Simulation summary

formula & space group & system & method & remark & highest zone-center phonon [cm⁻¹] \\
\hline
rhombohedral BaNi$_3$ & R$\bar{3}$m, #166 & ε = +2% along [0001], all other strain components zero & HSE06 & without LO-TO splitting & 142 \\
BaSrSeSO8 & P3m1 & -1% biaxial strain in the (10-10) plane & r2SCAN & without LO-TO splitting & 1162 \\
orthorhombic In$_5$N$_2$As$_3$ & Imm2, #44 & - & PBEsol & without LO-TO splitting & 524 \\
rhombohedral PdPbF$_6$ & R$\bar{3}$, #148 & (0001) biaxial strain, ε = -1% & HSE06 & doubtful: it relaxed to a cell whose proportions differ from the given one's by over 8%; without LO-TO splitting & 577 \\
Ti2MoAl & P4/mmm & - & PET-OMAD-S (machine-learned potential) & without LO-TO splitting & 313 \\
orthorhombic TaNb$_2$Cr$_2$Mo & Cmmm, #65 & - & PBEsol & without LO-TO splitting & 262 \\
tetragonal TiRhAg$_2$ & I4/mmm, #139 & at a pressure of 4.5 GPa & HSE06 & without LO-TO splitting & 244 \\
tetragonal Pt$_8$Pd$_2$ZnHg & I4/mmm, #139 & - & MACE-MPA-0 (machine-learned potential) & without LO-TO splitting & 189 \\
L21 TiCu$_2$Al & - & ε$_{biax}$ = +2% in the (110) plane, all other strains zero & PBEsol & without LO-TO splitting & 285 \\
trigonal YIn$_2$S$_3$ & P$\bar{3}$m1, #164 & using the YSc$_2$S$_3$ cell parameters & PET-OMat-S (machine-learned potential) & without LO-TO splitting & 279 \\
cubic CaAgRhH$_6$ & F$\bar{4}$3m, #216 & - & r2SCAN & without LO-TO splitting & 1958 \\
trigonal Sc$_6$O & P$\bar{3}$1m, #162 & ε = -4.5% along [0001], all other strain components zero & PBEsol & without LO-TO splitting & 404 \\
monoclinic In$_2$Al$_2$N$_3$P & Cm, #8 & - & BEEF-vdW & without LO-TO splitting & 659 \\
orthorhombic Mg$_3$HgS$_4$ & Cmmm, #65 & shear strain of +3.6% between the [100] and [010] directions & SevenNet-l3i5 (machine-learned potential) & without LO-TO splitting & 274 \\
Ca4As2ClI & R-3m & - & HSE06 & without LO-TO splitting & 238 \\
VSb2 & I4/mcm & - & PET-OMat-S (machine-learned potential) & without LO-TO splitting & 239 \\
trigonal Sn$_2$S$_2$SeTe & P3m1, #156 & - & r2SCAN+D3(BJ) & without LO-TO splitting & 316 \\
tetragonal SrCa$_2$Ga & P4/mmm, #123 & - & LDA & without LO-TO splitting & 174 \\
PtNi2Co3 & P4/mmm & - & PBEsol & without LO-TO splitting & 272 \\
monoclinic Ba$_4$AsI$_5$ & C2/m, #12 & using the Pb$_4$AsI$_5$ cell parameters & r2SCAN & without LO-TO splitting & 164 \\
trigonal Nb$_2$Ru & P$\bar{3}$m1, #164 & at a pressure of 2 GPa & HISS & without LO-TO splitting & 268 \\
rhombohedral PdNiSn$_4$ & R$\bar{3}$m, #166 & using the CoNiSn$_4$ cell parameters & HSE06 & without LO-TO splitting & 207 \\
orthorhombic aluminum(II) oxide (AlO) & Imm2, #44 & - & PBEsol & without LO-TO splitting & 700 \\
L12 zirconium trialuminide & - & at a pressure of 6 GPa & PBEsol & without LO-TO splitting & 357 \\